DFT results

| compound | symmetry | system | method | remark | surface energy per unit area [J/m2] |
|---|---|---|---|---|---|
| PdLa$_{3}$ | Cmcm | (110) surface plane, slab thickness = 3.7 Å | r2SCAN+SOC | - | 0.9 |
| orthorhombic Mo$_{2}$C | - | (110) surface plane, slab thickness = 7.4 Å | SevenNet-l3i5 (machine-learned potential) | - | 3.3 |
| Ca2Au2Al | C2/c | (100) surface, 19.7 Å film | PET-OMat-S (machine-learned potential) | - | 0.6 |
| La$_{2}$OSe$_{2}$ | Cmc2$_{1}$ | (100) surface plane, slab thickness = 8.3 Å | vdW-DF3-opt2 | doubtful: it includes the strain energy of another functional's geometry | 1.0 |
| Al$_{2}$Ga$_{3}$N$_{2}$As$_{3}$ | R3m | (11$\bar{2}$0) surface plane, slab thickness = 3.7 Å | HSE03 | doubtful: it includes the strain energy of another functional's geometry | 0.1 |
| Ag$_{2}$SiAs$_{2}$ | I$\bar{4}$2d | (110) surface plane, slab thickness = 14.4 Å | r2SCAN+D3(BJ)-ATM | doubtful: it includes the strain energy of another functional's geometry | 0.7 |
| In$_{2}$AuBa$_{8}$ | C2/m | (001) surface plane, slab thickness = 22.7 Å | vdW-DF2 | doubtful: it includes the strain energy of another functional's geometry | 0.7 |
| InIr | C2/m | (100) surface plane, slab thickness = 12.0 Å | PBEsol | - | 1.7 |
| NiCu3 | Pmmn | (001) surface, 8.6 Å film | r2SCAN | - | 1.7 |
| Ba2AuSb | Fm-3m | (110) surface, 14.3 Å film | r2SCAN | - | 0.5 |
| Zn$_{6}$Ni$_{5}$Co | Cmmm | (010) surface plane, slab thickness = 5.8 Å | PBEsol | - | 1.9 |
| Ag$_{6}$Au$_{7}$ | R$\bar{3}$m | (10$\bar{1}$1) surface plane, slab thickness = 4.6 Å | r2SCAN | - | 0.9 |
| CsCaSbBr6 | P312 | (11-20) surface, 3.7 Å film | r2SCAN | - | 0.2 |
| Cr2Mn3Al | P4/mmm | (110) surface, 4.0 Å film | PBEsol | doubtful | 2.7 |
| SnPb$_{3}$Se$_{2}$Te$_{2}$ | Cm | (010) surface plane, slab thickness = 4.4 Å | r2SCAN | - | 0.2 |
| BaCa4Zn | P4/mmm | (110) surface, 5.4 Å film | PBEsol | - | 0.5 |